Task: estimate the r2SCAN+rVV10 result for a Cl atom (bonded to Ge of the surface) of the adsorbed product of the step Ge-H* + BCl3 → Ge-Cl* + BHCl2 on Ge(100)-(2×1):H with H–Ge–Ge–H dimers (adsorbed at an areal density of 0.78/nm²) (remark: the product may have lower forms).
Answer: adsorbate–surface Cl–Ge bond length 2.19 Å and height above the topmost non-hydrogen atom of the adsorbate-free surface 2.0 Å

Task: estimate the result of a mean-field microkinetic model on optB88-vdW//rev-vdW-DF2 (worse than guessing on published processes) for thermal ALD of Ni on Ni(111) from NiCl2, then H2 (doses: 10 Pa for 2 s then 100 Pa for 10 s, with 5 s purges) (remark: this model missed its lab check; growth may be false or begin too cold, as the functionals may put it too far downhill).
Answer: onset temperature of the ALD window in a scan from 50 to 400 °C 150 °C and ALD window upper limit (scan range 50–400 °C) 400 °C

Q: What does PBE0-D3(BJ) on r2SCAN+rVV10 geometries give for the reaction Si-Si + HCl → Si-Cl + H-Si of one molecule with one Si-Si bond in hydrogenated amorphous silicon, with 10% H (modelled as H12Si108) (at one 2.37 Å bond picked as typical, with the attacked Si bonded to 4 Si, and the leaving Si to 4 Si at angles of 90°, 96° and 116° to the bond) (remark: a learned potential made the glass)?
A: The calculated HOMO–LUMO gap at Γ of the initial molecule-free cell is 2.33 eV.

Task: estimate the optB86b-vdW on r2SCAN geometries result for interstitial Rh in Ta [P42/mnm] (remark: not checked against measurements).
Answer: heat of solution of Rh from bulk rhodium 1.71 eV